Computed values

Task: estimate the r2SCAN on r2SCAN+rVV10 geometries result for a Cl atom (in AlCl2; bonded to Al; accepting 2 H bonds from O) of the adsorbed product of the step O-H* + AlCl3 → O-AlCl2* + HCl on amorphous HfO2 with 6.7 OH groups/nm² (coverage 0.84 per nm²) (remark: one small patch, and a learned potential made the glass; the product may have lower forms).
Answer: atoms-in-molecules (AIM) charge on Cl in the ground state -0.82 e, net Bader charge of the core-ionized chlorine atom, core-hole charge included 0.01 e and ΔN_Bader of the adsorbate (core-hole state minus ground state, overestimates charge transfer) 0.13

Q: What does r2SCAN on r2SCAN+rVV10 geometries give for a Cl atom (bonded to Si) of intact adsorbed SiMeCl3 on clean Rh(111) (coverage 1.01 per nm²) (remark: at best metastable, as a reacted form is lower; the hole is probably overscreened in this small cell; a charge-transfer final state, so the main line may lie higher)?
A: The net Bader charge of the core-ionized chlorine atom, core-hole charge included is -0.10 e and the ΔN_Bader of the adsorbate (core-hole state minus ground state, overestimates charge transfer) is 0.59.

Task: estimate the r2SCAN on r2SCAN+rVV10 geometries result for a Cl atom (in Cl2MoO2; bonded to Mo; one of 2 alike) of reacted MoO2Cl2 (inserted into a surface Ge-Ge bond) on hydrogen-passivated Ge(100)-2×1 surface with a single H on every dimer atom (coverage 0.78 per nm²) (remark: other products may be lower).
Answer: atoms-in-molecules (AIM) charge on Cl in the ground state -0.54 e and spread of initial-state Cl 2p3/2 binding-energy shifts over like sites (maximum minus minimum) 0.18 eV

Task: estimate the r2SCAN on r2SCAN+rVV10 geometries result for a Cl atom (bonded to Ga of the surface) of reacted SiCl4 (split into Cl3Si (on As) and Cl (on Ga)) on bare In0.5Ga0.5As(110) surface (coverage 0.69 per nm²) (remark: the alloy is an ordered stand-in; other products may be lower).
Answer: atoms-in-molecules (AIM) charge on Cl in the ground state -0.62 e, net Bader charge of the core-ionized chlorine atom, core-hole charge included 0.06 e and ΔN_Bader of the adsorbate (core-hole state minus ground state, overestimates charge transfer) 0.27

Q: What does r2SCAN on r2SCAN+rVV10 geometries give for a Cl atom (in Cl2Ti; bonded to Ti, and to Co of the surface; one of 2 alike) of the adsorbed product of the step TiCl3* → TiCl2* + Cl* (earlier: TiCl4 dissociates at its bond to Cl) on clean Co(0001) (coverage 1.19 per nm²) (remark: the product may have lower forms)?
A: The atoms-in-molecules (AIM) charge on Cl in the ground state is -0.63 e, the net Bader charge of the core-ionized chlorine atom, core-hole charge included is -0.03 e, the ΔN_Bader of the adsorbate (core-hole state minus ground state, overestimates charge transfer) is 0.67 and the spread of initial-state Cl 2p3/2 binding-energy shifts over like sites (maximum minus minimum) is 0.06 eV.

Task: estimate the r2SCAN on r2SCAN+rVV10 geometries result for a surface Cl atom (bonded to Ge, and to Mg of the adsorbate; 0.2 Å below the adsorbate-free surface's top heavy atom) beside reacted MgCp2 (turned into C10H10ClMg (with Cl from the slab, on Cl and Si)) on Cl-terminated Si0.5Ge0.5(100)-(2×1) (one Cl per dimer atom) (coverage 0.82 per nm²) (remark: one random arrangement of the alloy; other products may be lower).
Answer: atoms-in-molecules (AIM) charge on Cl in the ground state -0.60 e and net Bader charge of the core-ionized chlorine atom, core-hole charge included 0.00 e

Q: What does r2SCAN on r2SCAN+rVV10 geometries give for a surface Cl atom (bonded to Ti of the adsorbate; 2.8 Å above the adsorbate-free surface's top heavy atom) beside reacted TiI4 (split into ClI3Ti (with Cl from the slab, with no bond to the surface) and I (on Si)) on chlorine-passivated Si(100)-2×1 surface with a single Cl on every dimer atom (coverage 0.85 per nm²) (remark: other products may be lower)?
A: The atoms-in-molecules (AIM) charge on Cl in the ground state is -0.52 e and the net Bader charge of the core-ionized chlorine atom, core-hole charge included is 0.08 e.

Task: estimate the r2SCAN meta-GGA result for Cl in an interstitial position (Cl(i)) in AlCTi2 (space group P6_3/mmc) (most stable site, Cl next to 2 Ti and 3 Al).
Answer: Bader charge on Cl -1.28 e and volume of the Cl atom's Bader basin 19.8 Å³

Task: estimate the r2SCAN on r2SCAN+rVV10 geometries result for a Cl atom (bonded to 2 Ga of the surface) of reacted SiMe3Cl (split into C3H9Si (on O) and Cl (on Ga)) on clean β-Ga2O3(010) surface (coverage 0.73 per nm²) (remark: the surface is metastable, as it has a lower form; other products may be lower).
Answer: atoms-in-molecules (AIM) charge on Cl in the ground state -0.56 e, net Bader charge of the core-ionized chlorine atom, core-hole charge included 0.08 e and ΔN_Bader of the adsorbate (core-hole state minus ground state, overestimates charge transfer) 0.32

Task: estimate the r2SCAN meta-GGA result for an extra Cl atom in amorphous Ru70Ta30 (in one cell, at the most stable site, with nearby atoms Ru 2.32, Ru 2.35, Ru 2.46, Ta 2.50, Ta 2.59, Ta 2.62 Å away) (remark: a learned potential made the glass).
Answer: Cl Bader charge -0.77 e, Cl partial volume (approx.) 13.2 Å³ and largest single-atom displacement in the host matrix (species: Ru) 0.92 Å

Task: estimate the r2SCAN on r2SCAN+rVV10 geometries result for a Cl atom (in Cl2MoO; bonded to Mo) of the adsorbed product of the step MoO2Cl2 → MoOCl2* + O* on clean Ir(111) (coverage 0.98 per nm²) (remark: the product may have lower forms).
Answer: atoms-in-molecules (AIM) charge on Cl in the ground state -0.48 e, net Bader charge of the core-ionized chlorine atom, core-hole charge included 0.04 e and ΔN_Bader of the adsorbate (core-hole state minus ground state, overestimates charge transfer) 0.80

Task: estimate the r2SCAN meta-GGA result for an extra Cl atom in amorphous W2C (in one cell, at the highest saddle of the easiest endless path, with nearby atoms W 2.26, W 2.32, W 2.36, W 2.43, C 2.58 Å away) (remark: a learned potential made the glass).
Answer: Cl Bader charge -0.78 e, Cl partial volume (approx.) 20.3 Å³ and largest single-atom displacement in the host matrix (species: C) 2.14 Å